## SrZn4Ge3 (space group P4/mmm, tetragonal)
DFT (PBEsol) results
remark: without LO-TO splitting
highest optical phonon frequency at Γ: 228 cm-1

## NbAg5Zn4 (space group P4/mmm)
PET-OMat-S (machine-learned potential) results
remark: without LO-TO splitting
highest optical phonon frequency at Γ: 181 cm-1

## Lu4InGaN2 (space group P-6m2, hexagonal)
DFT (PBEsol) results
remark: without LO-TO splitting
highest optical phonon frequency at Γ: 412 cm-1

## V3CoN2 (space group P63/mmc, hexagonal)
SevenNet-0 (machine-learned potential) results
remark: without LO-TO splitting
highest optical phonon frequency at Γ: 505 cm-1

## Mg3Y3Au2Cu (space group P-62m, hexagonal)
PET-OMat-S (machine-learned potential) results
remark: without LO-TO splitting
highest optical phonon frequency at Γ: 242 cm-1

## MnAl2Si (space group P63/mmc, hexagonal)
MACE-MPA-0 (machine-learned potential) results
remark: without LO-TO splitting
highest optical phonon frequency at Γ: 367 cm-1

## Rh5CoAl6 (space group Cmmm)
DFT (PBEsol) results
remark: without LO-TO splitting
highest optical phonon frequency at Γ: 413 cm-1

## Mg2Cd2ZnSe5 (space group Imm2, orthorhombic)
PET-OMat-S (machine-learned potential) results
remark: without LO-TO splitting
highest optical phonon frequency at Γ: 313 cm-1

## 2H-CdI2 (space group P-3m1, trigonal)
r2SCAN+rVV10 results
remark: without LO-TO splitting
highest optical phonon frequency at Γ: 135 cm-1

## Y5LiIn4 (space group P4/mmm, tetragonal)
PET-OMat-S (machine-learned potential) results
remark: without LO-TO splitting
highest optical phonon frequency at Γ: 326 cm-1

## In7AlN8 (space group Amm2, orthorhombic)
PET-MAD-S 1.6 (machine-learned potential) results
remark: without LO-TO splitting
highest optical phonon frequency at Γ: 631 cm-1

## SrYMg4Pt2 (space group Amm2, orthorhombic)
DFT (PBEsol) results
remark: without LO-TO splitting
highest optical phonon frequency at Γ: 265 cm-1

## AuAlTe2 (space group I-42d)
DFT (r2SCAN) results
remark: without LO-TO splitting
highest optical phonon frequency at Γ: 312 cm-1

## SrAl2P2 (space group P63/mmc)
DFT (PBEsol) results
remark: without LO-TO splitting
highest optical phonon frequency at Γ: 431 cm-1

## Cs2PtCl4IBr (space group I4mm, tetragonal)
MACE-MPA-0 (machine-learned potential) results
remark: without LO-TO splitting
highest optical phonon frequency at Γ: 301 cm-1

## MgZnS2 (space group P-4m2, tetragonal), under biaxial strain of -0.75% in the (001) plane
SevenNet-l3i5 (machine-learned potential) results
remark: without LO-TO splitting
highest optical phonon frequency at Γ: 340 cm-1

## C4F6 (space group R-3m, rhombohedral), under biaxial strain of +3% in the (0001) plane
r2SCAN+D3(BJ) results
remark: without LO-TO splitting
highest optical phonon frequency at Γ: 2385 cm-1

## Ir2Si (space group Fm-3m, cubic)
vdW-DF-cx results
remark: without LO-TO splitting
highest optical phonon frequency at Γ: 396 cm-1

## LiNbIrTl (space group F-43m, cubic)
PET-OMAD-S (machine-learned potential) results
remark: without LO-TO splitting
highest optical phonon frequency at Γ: 372 cm-1

## KCoO2 (space group R-3m, rhombohedral)
PET-MAD-S 1.6+D3(BJ) (machine-learned potential) results
remark: without LO-TO splitting
highest optical phonon frequency at Γ: 562 cm-1

## BaScSiF (space group P4/nmm, tetragonal)
PET-MAD-S 1.6 (machine-learned potential) results
remark: without LO-TO splitting
highest optical phonon frequency at Γ: 304 cm-1

## MnCoAl (space group I4mm, tetragonal)
DFT (PBEsol) results
remark: without LO-TO splitting
highest optical phonon frequency at Γ: 356 cm-1

## Ti3HfCN3 (space group P4/mmm, tetragonal)
PET-OMat-S (machine-learned potential) results
remark: without LO-TO splitting
highest optical phonon frequency at Γ: 701 cm-1

## MoCo4Pt (space group F-43m, cubic)
DFT (r2SCAN) results
remark: doubtful; without LO-TO splitting
highest optical phonon frequency at Γ: 380 cm-1